{"compound": "wurtzite TeZn", "space_group": "P6_3mc", "system": "point defect Ga(Zn), substitution level 1/18", "method": "PBEsol", "remark": "doubtful", "net spin magnetic moment per cell [Bohr magnetons]": 0.242, "highest spin moment of any atom [Bohr magnetons]": 0.050}